Calculated properties

Mg_Cu in CuCdGaS3 [Cm] was studied in HSE06, where its charge-state transition level (1+/0) referenced to the VBM equals 1.39 eV and its charge-state transition level (1+/0) under the CBM equals 0.02 eV.
The (Va_W–Ta_W) defect complex in 2H-tungsten diselenide was studied in HSE06 (remark: Ta_W–v_W(-3) may not be converged), where its charge-state transition level (2−/3−) referenced to the VBM equals 1.28 eV and its charge-state transition level (2−/3−) under the CBM equals 0.17 eV.
Within HSE06, N_i in Ba3P6O6N8 [P-3] (remark: further charges may be stable) is found to have a charge-state transition level (1−/3−) referenced to the VBM of 2.21 eV and a charge-state transition level (1−/3−) under the CBM of 3.82 eV.
Within HSE06, V on Hf's site in Ca2Hf7O16 [R-3] (site 3a at 0 0 0) is found to have a charge-state transition level (2−/3−) referenced to the VBM of 5.48 eV and a charge-state transition level (2−/3−) under the CBM of 0.50 eV.
Interstitial Cu in chalcopyrite CuInSe2 [I-42d] was studied in HSE06, where its charge-state transition level (1+/0) referenced to the VBM equals 0.86 eV and its charge-state transition level (1+/0) under the CBM equals 0.00 eV.
Interstitial O in GeAt4O12 [P-1] was studied in r2SCAN with HSE06 band edges, where its charge-state transition level (1+/0) referenced to the VBM equals 0.87 eV, its charge-state transition level (1+/0) under the CBM equals 2.44 eV, its charge-state transition level (0/2−) referenced to the VBM equals 1.65 eV and its charge-state transition level (0/2−) under the CBM equals 1.65 eV.
Ni_Al in La3BeAlS7 [P63] was studied in HSE06, where its charge-state transition level (1+/0) referenced to the VBM equals 0.01 eV, its charge-state transition level (1+/0) under the CBM equals 3.00 eV, its charge-state transition level (0/1−) referenced to the VBM equals 0.12 eV, its charge-state transition level (0/1−) under the CBM equals 2.89 eV, its charge-state transition level (1−/2−) referenced to the VBM equals 2.26 eV and its charge-state transition level (1−/2−) under the CBM equals 0.74 eV.
Within HSE06, Ba_Bi in BaBiBS4 [C2/m] is found to have a charge-state transition level (1+/1−) referenced to the VBM of 1.07 eV and a charge-state transition level (1+/1−) under the CBM of 1.71 eV.
Within HSE06, W_Nb in tetragonal yttrium niobate is found to have a charge-state transition level (1+/0) referenced to the VBM of 3.93 eV and a charge-state transition level (1+/0) under the CBM of 1.53 eV.
Within HSE06, Al_i in Ba3Al3As5 [R-3c] is found to have a charge-state transition level (0/1−) referenced to the VBM of 1.75 eV and a charge-state transition level (0/1−) under the CBM of 0.20 eV.
Va_Ti in Ba2TiSnO6 [Fm-3m] was studied in r2SCAN with HSE06 band edges, where its charge-state transition level (1+/0) referenced to the VBM equals 1.23 eV, its charge-state transition level (1+/0) under the CBM equals 3.26 eV, its charge-state transition level (0/4−) referenced to the VBM equals 1.43 eV and its charge-state transition level (0/4−) under the CBM equals 3.06 eV.
Within r2SCAN, Ag on Si's site next to interstitial H in diamond cubic Si [Fd-3m] is found to have a charge-state transition level (1+/0) referenced to the VBM of 0.08 eV and a charge-state transition level (0/1−) referenced to the VBM of 0.53 eV.